Calculated properties

rev-vdW-DF2 predicts that O₂ on C₂H₅/Ru(0001) at a precoverage of 2.9 C₂H₅/nm² (in-plane cell area 1.02 nm²) (remark: an adsorbed state may be short-lived; it may split as it lands; the search may have missed a lower arrangement of the layer) has a closest O(ads)–Ru(surf) contact of 1.98 Å and a d(O–O) in the adsorbate of 1.43 Å. RPBE on r2SCAN+rVV10 geometries gives Ru adatom on a free-standing 1H-MoTe₂ monolayer containing a single top-layer Te vacancy (remark: the same calculation in r2SCAN+rVV10 missed its lab check) a −ΔE_ads at the most stable site, relative to the free atom of 4.90 eV, a saddle-point energy for passing through, measured from the free-atom limit of -2.01 eV, an energy change from an adatom on the pristine sheet to the most stable site of -2.74 eV and an energy change from an adatom on the pristine sheet to the transition state for crossing the sheet of 0.14 eV. LAK on r2SCAN geometries gives an O atom (bonded to 2 In and 2 Ga at 1.86 to 2.52 Å) in amorphous In-Ga oxide (In:Ga = 1:1) (defect-free, quenched sample 2) (remark: such values missed their lab check; a learned potential made the glass) a ¹⁷O NMR quadrupolar coupling parameter C_Q of 4.09 MHz. HSE06 on r2SCAN+rVV10 geometries gives the 180° domain wall on (100) in tetragonal PbTiO3 (remark: not checked against measurements) a calculated band gap (of a single domain, on the supercell's k-mesh) of 2.92 eV, a calculated band gap (with the walls, on the supercell's k-mesh) of 2.91 eV, an upward shift of the valence band top from its single-domain position of -0.04 eV and a CBO relative to a single domain of -0.05 eV.